First-principles data

crystal; symmetry; case; functional; remark; result
ferroelectric lithium metaniobate; -; lead-for-lithium substitution; r2SCAN with HSE06 band edges; "spin-orbit coupling matters here, and is left out; the host's gap is unsure"; "charge-state transition level (+3/+1) referenced to the VBM 2.65 eV; charge-state transition level (+3/+1) under the CBM 2.38 eV"
CdS; P63mc; wurtzite structure, in shear on (10-10) along [-12-10], other stresses relaxed; r2SCAN meta-GGA; -; "shear component of the Cauchy stress at an imposed shear strain of 1.4% 0.23 GPa; shear component of the Cauchy stress at an imposed shear strain of 3.5% 0.57 GPa; shear component of the Cauchy stress at an imposed shear strain of 7% 1.11 GPa; shear component of the Cauchy stress at an imposed shear strain of 10.5% 1.59 GPa; shear component of the Cauchy stress at an imposed shear strain of 14% 1.99 GPa; shear component of the Cauchy stress at an imposed shear strain of 17.5% 2.30 GPa"
the reaction CuI* → Cu* + I* on Al-terminated θ-CuAl2(001) precovered with 21.9 Cu per nm²; -; 1.46 nm² cell; r2SCAN+rVV10//rev-vdW-DF2; "the same calculation in rev-vdW-DF2 missed its lab check on clean surfaces' barriers; the surface itself rearranges; the layer rearranges into a lower form than its reference; the layer has a lower arrangement that the search missed; the barrier may be far too high, as the path may not begin at the reactant's lowest pose; counts from the reactant's rearranged layer; the top may be too high, as its layer is in a higher form than the reactant's; the layer is metastable; the products may have a lower form, or attract; the top lies below the separated reactants or products"; ETS − E(separately adsorbed products) -0.30 eV
saddle point for breaking the Ge-Si bond of the GeH2(SiH3)-SiH3 cluster (SiGe model) by the HF2⁻ anion in water; -; "2 further explicit waters, etchant at 1 mol/L, direct path with no adduct; at this point: Ge-F forms, Ge-Si breaks and H transfer"; ωB97M-V/SMD//B3LYP-D4; -; "Wiberg index of the scissile Ge–Si bond to the leaving group 0.14; central Ge atomic charge (IAO) 0.63 e; q_IAO(leaving Si) -0.02 e; Wiberg bond order of the Ge–F bond being formed 0.50"